DFT results

Crystal; Space group; System; Method; Remark; Result
Mg2Zn3O5; R-3m; +2% [11-20] uniaxial strain, lateral dimensions fixed; rigid-ion Morse (force field); -; "total energy per atom referenced to zero strain 3.604 meV per atom; uniaxial stress (tension positive) 6.094 GPa"
antifluorite Li2Se; -; +1% biaxial strain parallel to (110); DFT-r2SCAN; -; "total energy per atom referenced to zero strain 0.760 meV per atom; average in-plane stress (tensile positive) 0.788 GPa"
RbYCr2O6; P4/mmm; ε_[100] = -2.4%, uniaxial; RPBE; doubtful: it includes the strain energy of another functional's geometry; total energy per atom referenced to zero strain 7.116 meV per atom
GaTe; -; nanosheet, -0.75% in-plane biaxial strain; PET-OMat-S (machine-learned potential); -; "total energy per atom referenced to zero strain 0.924 meV per atom; mean normal membrane stress (tension positive) -0.540 N/m"
Sb8Se3Te; P3m1; -1.2% biaxial strain in the (0001) plane; DFT-PBE; -; "total energy per atom referenced to zero strain 1.682 meV per atom; average in-plane stress (tensile positive) -0.794 GPa"
Hf3ZrN2; Amm2; -3% biaxial strain parallel to (001), zero out-of-plane strain; DFT-PBE; doubtful; total energy per atom referenced to zero strain 46.44 meV per atom
AlGa2N3; Cmc21; +2.4% uniaxial strain along [010]; WC; -; "total energy per atom referenced to zero strain 5.742 meV per atom; uniaxial stress (tension positive) 6.920 GPa"
GaInSb2; P3m1; -1% biaxial strain parallel to (0001); PET-OMat-S (machine-learned potential); -; "total energy per atom referenced to zero strain 1.728 meV per atom; average in-plane stress (tensile positive) -0.874 GPa"
CdZnCl2Br2; Cm; +2% biaxial strain parallel to (100); PET-MAD-S 1.6+D3(BJ) (machine-learned potential); -; "total energy per atom referenced to zero strain 4.912 meV per atom; average in-plane stress (tensile positive) 1.547 GPa"
Ga4AlPAs4; Cm; +1.5% biaxial strain in the (001) plane; PET-OMat-S+D3(BJ) (machine-learned potential); -; "total energy per atom referenced to zero strain 4.102 meV per atom; average in-plane stress (tensile positive) 1.903 GPa"
AgAlB4C4; P2/m; ε_[001] = -1%, uniaxial; DFT-PBE; -; "total energy per atom referenced to zero strain 0.506 meV per atom; uniaxial stress (tension positive) -1.164 GPa"
wurtzite MgO; P63mc; +4.5% shear strain between [11-20] and [1-100]; MACE-MPA-0 (machine-learned potential); -; "total energy per atom referenced to zero strain 3.904 meV per atom; shear stress component 2.275 GPa"